the gas-phase dissociative ionization e⁻ + GaH2(OiPr) → GaH2⁺ + OiPr + 2 e⁻ by PBE0-D3(BJ)//ωB97X-D3(BJ) (remark: not checked against measurements) -> thermochemical threshold energy at 0 K 10.93 eV
gaseous CoI2, name: cobalt diiodide by binary-encounter-Bethe (BEB) theory on Hartree-Fock orbitals with an ωB97M-V threshold (remark: not checked against measurements; Hartree-Fock's electronic state may differ from DFT's) -> peak total electron-impact ionization cross section 13.1 Å², electron energy at the peak of the ionization cross section 56 eV
amorphous phase of In-Ga-Zn-O with 1:3:2 cation stoichiometry, Zn atom (bonded to 4 O; 3.05 Å from the defect) at an O vacancy (charge +2; the missing O was bonded to 3 Ga; nearest metals Ga at 1.9 Å, Ga at 1.9 Å, Ga at 2.4 Å, Zn at 2.7 Å and Zn at 3.1 Å) by r2SCAN (remark: not checked against measurements; a learned potential made the glass; without the cell's charged background, about 0.2 eV higher per unit of positive charge; with the core hole its sign may differ) -> initial-state Zn 1s binding-energy shift (relative to its element's mean in the defect-free film) 0.12 eV, initial-state Zn 1s binding-energy shift (relative to the same atom without the defect) 0.81 eV
the gas-phase dissociative electron attachment e⁻ + GeMe3(OAc) → GeMe3 + OAc⁻ by B2GP-PLYP-D3(BJ)//ωB97X-D3(BJ) (remark: not checked against measurements) -> thermochemical threshold energy at 0 K 1.31 eV